{"compound": "reaction IrO(Cp)* → IrO* + (Cp)* on Ir(111)", "method": "harmonic transition-state theory on RPBE//rev-vdW-DF2", "remark": "an adsorbate's ring lies on the surface, and has nearly left its metal", "log10 of the forward rate constant in s⁻¹ (200 °C)": 7.5, "log10 of the forward rate constant in s⁻¹ (300 °C)": 8.4, "log10 of the forward rate constant in s⁻¹ (400 °C)": 9.1}
{"compound": "the reaction SiH2Cl2* → SiHCl2* + H* on Ni/Si-terminated NiSi(111) precovered with 1.7 CH2CHCH2 per nm²", "system": "1.16 nm² cell", "method": "harmonic transition-state theory on optB88-vdW//rev-vdW-DF2", "remark": "the same calculation in rev-vdW-DF2 missed its lab check on clean surfaces' barriers; the saddle is mainly another motion than the bond's breaking", "log10 of the forward rate constant in s⁻¹ (200 °C)": 9.2, "log10 of the forward rate constant in s⁻¹ (300 °C)": 9.6, "log10 of the forward rate constant in s⁻¹ (400 °C)": 9.9, "log10 of the backward rate constant in s⁻¹ (300 °C, per site at unit coverages)": -0.9, "log10 of the reaction probability per collision from the gas (300 °C, if the layer doesn't block it)": -1.7}
{"compound": "the reaction Al(CH3CH(CH2)CH3)2* + Ti(N(CH3)2)2Cl2* → Al(CH3CH(CH2)CH3)2Cl* + Ti(N(CH3)2)2Cl* on Al-terminated Al3Ti(110)", "method": "harmonic transition-state theory on RPBE//rev-vdW-DF2", "remark": "close to its periodic image, so may depend on the cell's size; only an estimate, as no saddle converged", "log10 of the forward rate constant in s⁻¹ (200 °C, per site at unit coverages)": 3.3, "log10 of the forward rate constant in s⁻¹ (300 °C, per site at unit coverages)": 5.0, "log10 of the forward rate constant in s⁻¹ (400 °C, per site at unit coverages)": 6.1, "log10 of the backward rate constant in s⁻¹ (300 °C, per site at unit coverages)": 4.1}
{"compound": "reaction Al(N(CH3)2)* → Al* + N(CH3)2* on Al/Rh-terminated RhAl(110) precovered with 5.9 P per nm²", "system": "periodic surface cell of 1.01 square nanometres", "method": "harmonic transition-state theory on RPBE//rev-vdW-DF2", "remark": "the surface itself rearranges; the barrier may be too high, as the path starts above the reactants' lowest state", "log10 of the forward rate constant in s⁻¹ (200 °C)": 1.0, "log10 of the forward rate constant in s⁻¹ (300 °C)": 3.2, "log10 of the forward rate constant in s⁻¹ (400 °C)": 4.8, "log10 of the backward rate constant in s⁻¹ (300 °C, per site at unit coverages)": 11.9}
{"compound": "reaction Ru(EtCp)(dmpd)* + O* → Ru(CH3C(CH2)CHC(CH2)CH2)(EtCp)* + OH* on Ru(10-15) precovered with 5.9 O per nm²", "system": "1.69 nm² cell, dmpd: 2,4-dimethylpentadienyl", "method": "harmonic transition-state theory on rev-vdW-DF2", "remark": "this method missed its lab check on clean surfaces' barriers; the layer rearranges into a higher form than its reference, and a lower one may exist; the barrier may be far too high, as the path may not begin at the reactant's lowest pose; the search may have missed a lower arrangement of the layer; may be too fast, as any rise to the separated fragments isn't counted", "log10 of the forward rate constant in s⁻¹ (200 °C, per site at unit coverages)": -9.9, "log10 of the forward rate constant in s⁻¹ (300 °C, per site at unit coverages)": -6.1, "log10 of the forward rate constant in s⁻¹ (400 °C, per site at unit coverages)": -3.4}
{"compound": "the reaction CH3OH* → CH2OH* + H* on Mo(110) precovered with 4.5 N(CH3)2 per nm²", "system": "1.12 nm² cell", "method": "harmonic transition-state theory on rev-vdW-DF2", "remark": "this method missed its lab check on clean surfaces' barriers; the layer rearranges into a higher form than its reference, and a lower one may exist", "log10 of the forward rate constant in s⁻¹ (200 °C)": 7.1, "log10 of the forward rate constant in s⁻¹ (300 °C)": 7.9, "log10 of the forward rate constant in s⁻¹ (400 °C)": 8.5, "log10 of the backward rate constant in s⁻¹ (300 °C, per site at unit coverages)": 4.7, "log10 of the reaction probability per collision from the gas (300 °C, if the layer doesn't block it)": -5.5}
{"compound": "the reaction Ti(N(CH3)2)2(NH2)(Cp)* → Ti(HN(CH3)2)(N(CH3)2)Cp(NH)* on N/Ti-terminated TiN(100)", "method": "harmonic transition-state theory on RPBE//rev-vdW-DF2", "remark": "further bonds break past the saddle", "log10 of the forward rate constant in s⁻¹ (200 °C)": -0.4, "log10 of the forward rate constant in s⁻¹ (300 °C)": 1.9, "log10 of the forward rate constant in s⁻¹ (400 °C)": 3.4, "log10 of the backward rate constant in s⁻¹ (300 °C)": 2.5}
{"compound": "reaction COOH* → CO* + OH* on Si/Ti-terminated C54-TiSi2(131) (axes a < b < c)", "method": "harmonic transition-state theory on RPBE//rev-vdW-DF2", "log10 of the forward rate constant in s⁻¹ (200 °C)": 9.3, "log10 of the forward rate constant in s⁻¹ (300 °C)": 10.1, "log10 of the forward rate constant in s⁻¹ (400 °C)": 10.7, "log10 of the backward rate constant in s⁻¹ (300 °C, per site at unit coverages)": -3.8}
{"compound": "dissociation of adsorbed Ni(PF3)4 into adsorbed Ni(PF3)3 and PF3 on the Al/Ni-terminated NiAl(110) surface bearing 7.3 CH3 per nm²", "system": "periodic surface cell of 1.64 square nanometres", "method": "harmonic transition-state theory on rev-vdW-DF2", "remark": "this method missed its lab check on clean surfaces' barriers; may be too fast, as any rise to the separated fragments isn't counted", "log10 of the forward rate constant in s⁻¹ (200 °C)": 0.5, "log10 of the forward rate constant in s⁻¹ (300 °C)": 2.9, "log10 of the forward rate constant in s⁻¹ (400 °C)": 4.6, "log10 of the reaction probability per collision from the gas (300 °C, if the layer doesn't block it)": -10.2}
{"compound": "the reaction ZrCp2Cl2* + Al(CH3)3* → ZrCp2Cl* + Al(CH3)3Cl* on Al-terminated D023-ZrAl3(110)", "method": "harmonic transition-state theory on r2SCAN+rVV10//rev-vdW-DF2", "remark": "the same calculation in rev-vdW-DF2 missed its lab check on barriers; the path may rise further; only an estimate, as no saddle converged", "log10 of the forward rate constant in s⁻¹ (200 °C, per site at unit coverages)": 4.8, "log10 of the forward rate constant in s⁻¹ (300 °C, per site at unit coverages)": 6.4, "log10 of the forward rate constant in s⁻¹ (400 °C, per site at unit coverages)": 7.4, "log10 of the backward rate constant in s⁻¹ (300 °C, per site at unit coverages)": 8.3}
{"compound": "reaction Ru(acac)3* → Ru(CH3C(O)CC(CH3)O)(acac)2* + H* on Al-terminated RuAl(100) precovered with 1.9 CH3CH(CH2)CH3 per nm²", "system": "1.61 nm² cell, acac: acetylacetonate", "method": "harmonic transition-state theory on optB88-vdW//rev-vdW-DF2", "remark": "the same calculation in rev-vdW-DF2 missed its lab check on clean surfaces' barriers; may be too fast, as any rise to the separated fragments isn't counted", "log10 of the forward rate constant in s⁻¹ (200 °C)": -9.6, "log10 of the forward rate constant in s⁻¹ (300 °C)": -5.6, "log10 of the forward rate constant in s⁻¹ (400 °C)": -2.7}
{"compound": "Ta(NH)Br3* + H* → Ta(NH)Br2* + HBr* on the N-terminated ε-TaN(10-11) surface", "method": "harmonic transition-state theory on r2SCAN+rVV10//rev-vdW-DF2", "remark": "the same calculation in rev-vdW-DF2 missed its lab check on barriers; the path's real top is probably higher; only an estimate, as no saddle converged", "log10 of the forward rate constant in s⁻¹ (200 °C, per site at unit coverages)": -6.1, "log10 of the forward rate constant in s⁻¹ (300 °C, per site at unit coverages)": -2.6, "log10 of the forward rate constant in s⁻¹ (400 °C, per site at unit coverages)": -0.1, "log10 of the backward rate constant in s⁻¹ (300 °C, per site at unit coverages)": 11.2}
{"compound": "H2(ads) → 2 H(ads) on Rh(211) covered with 2.8 CH2CHCH2 nm⁻²", "system": "periodic surface cell of 1.07 square nanometres", "method": "harmonic transition-state theory on RPBE//rev-vdW-DF2", "remark": "an adsorbed state may be short-lived; it may split as it lands; the barrier may be too high, as the path starts above the reactants' lowest state", "log10 of the forward rate constant in s⁻¹ (200 °C)": 8.5, "log10 of the forward rate constant in s⁻¹ (300 °C)": 9.4, "log10 of the forward rate constant in s⁻¹ (400 °C)": 10.0}
{"compound": "dissociation of adsorbed N(CH3)2 into adsorbed CH3NCH2 and H on Pt(111)", "method": "harmonic transition-state theory on optB88-vdW//rev-vdW-DF2", "remark": "the same calculation in rev-vdW-DF2 missed its lab check on barriers", "log10 of the forward rate constant in s⁻¹ (200 °C)": 10.2, "log10 of the forward rate constant in s⁻¹ (300 °C)": 10.8, "log10 of the forward rate constant in s⁻¹ (400 °C)": 11.2, "log10 of the backward rate constant in s⁻¹ (300 °C, per site at unit coverages)": 6.9}
{"compound": "the reaction Me-amd* → CH3CNCH3* + CH3N* on Al-terminated Ni2Al3(10-11)", "system": "Me-amd: N,N'-dimethylacetamidinate", "method": "harmonic transition-state theory on RPBE//rev-vdW-DF2", "log10 of the forward rate constant in s⁻¹ (200 °C)": 4.1, "log10 of the forward rate constant in s⁻¹ (300 °C)": 5.6, "log10 of the forward rate constant in s⁻¹ (400 °C)": 6.6, "log10 of the backward rate constant in s⁻¹ (300 °C, per site at unit coverages)": 3.9}
{"compound": "SiH2Br2* → SiH2Br* + Br* on Si-terminated HfSi(210) (b < c < a)", "method": "harmonic transition-state theory on r2SCAN+rVV10//rev-vdW-DF2", "remark": "the same calculation in rev-vdW-DF2 missed its lab check on barriers; it probably has a faster way to split", "log10 of the forward rate constant in s⁻¹ (200 °C)": 10.5, "log10 of the forward rate constant in s⁻¹ (300 °C)": 10.8, "log10 of the forward rate constant in s⁻¹ (400 °C)": 11.0, "log10 of the backward rate constant in s⁻¹ (300 °C, per site at unit coverages)": 5.9, "log10 of the reaction probability per collision from the gas (300 °C)": 0.0}